Calculated properties

When a neutral missing Se atom (v<sub>Se</sub>) in a sheet of Ga<sub>2</sub>TeSe (supercell size: 32 atoms, reference: pure elements) is calculated with r2SCAN, the defect formation energy is 3.03 eV.
When neutral F at an interstitial site (F<sub>i</sub>) in Sn<sub>7</sub>SiGe<sub>8</sub> (P1) (supercell size: 32 atoms, reference: pure elements) is calculated with PBEsol (remark: doubtful), the defect formation energy is -2.61 eV.
We ran r2SCAN on neutral H at an interstitial site (H<sub>i</sub>) in AgCuO<sub>2</sub> (P6<sub>3</sub>/mmc) (supercell size: 32 atoms, reference: pure elements) (remark: doubtful: the run may have ended in a false, metastable or unconverged electronic or spin state) and found that its defect formation energy is -0.27 eV.
We ran HSE06 on a neutral He interstitial in Sc3Cu2Zn3 (P-62m) (24-atom cell, from the pure elements) (remark: doubtful: it includes the strain energy of another functional's geometry) and found that its defect formation energy is 1.58 eV.
We ran PBEsol on a neutral missing Mn atom (v<sub>Mn</sub>) in RbCuMnTe<sub>2</sub> (Imm2) (supercell size: 30 atoms, reference: pure elements) (remark: doubtful: it relaxed to a cell whose proportions differ from the given one's by over 8%) and found that its defect formation energy is 0.74 eV.
We ran r²SCAN+D3(BJ)-ATM+SOC on a neutral native Al interstitial (Al<sub>i</sub>) in Al<sub>4</sub>As<sub>3</sub>Sb (P3m1) (supercell size: 64 atoms, reference: pure elements) (remark: doubtful: it includes the strain energy of another functional's geometry) and found that its defect formation energy is 3.02 eV.
We ran r²SCAN+rVV10 on a neutral Ni-on-Pd antisite defect (Ni<sub>Pd</sub>) (next to 4 Ni and 8 Pd) in Pd<sub>3</sub>Ni (P4/mmm) (32-atom simulation cell, Pd-rich chemical potentials) (remark: doubtful: it includes the strain energy of another functional's geometry) and found that its defect formation energy is 0.33 eV.
When a neutral Ga vacancy (site 3 of 4) in Ga4Al2N5P (Cm) (36-atom cell, from the pure elements) is calculated with r²SCAN+D4, the defect formation energy is 4.91 eV.
We ran PBEsol on a neutral missing Ag atom (v<sub>Ag</sub>) in Ca<sub>2</sub>NiAgC (P4/mmm) (supercell size: 30 atoms, reference: pure elements) and found that its defect formation energy is 0.39 eV.
We ran PET-OMat-S+D3(BJ) (machine-learned potential) on a neutral missing S atom (v<sub>S</sub>) in WSSe (Pnnm) (supercell size: 24 atoms, reference: pure elements) and found that its defect formation energy is 3.78 eV.
We ran r2SCAN on a neutral missing Zn atom (v<sub>Zn</sub>) (site 1 of 3) in Mg<sub>2</sub>CdZn<sub>3</sub>S<sub>6</sub> (Cm) (supercell size: 48 atoms, reference: pure elements) and found that its defect formation energy is 4.94 eV.
We ran r2SCAN on a neutral Ga vacancy (site 1 of 3) in Ga3AlAs2Sb2 (P1) (32-atom cell, from the pure elements) and found that its defect formation energy is 3.08 eV.
We ran LDA on a neutral In-on-Al antisite defect (In<sub>Al</sub>) (site 2 of 2) in In<sub>2</sub>Ga<sub>3</sub>Al<sub>2</sub>Sb<sub>7</sub> (Imm2) (supercell size: 28 atoms, reference: pure elements) (remark: doubtful: it includes the strain energy of another functional's geometry) and found that its defect formation energy is 0.07 eV.
We ran SevenNet-0 (machine-learned potential) on a neutral missing F atom (site 1 of 3) in KTi2F7 (Cmmm, orthorhombic) (30-atom cell, from the pure elements) and found that its defect formation energy is 4.93 eV.
We ran r2SCAN on a neutral Nb-on-Zn antisite in Nb4ZnC2P (P-6m2) (32-atom cell, from the pure elements) and found that its defect formation energy is 1.06 eV.
We ran PBEsol on a neutral missing Sr atom (v<sub>Sr</sub>) in strontium disilicide (R-3m) (24-atom simulation cell, Si-rich chemical potentials) and found that its defect formation energy is 1.66 eV.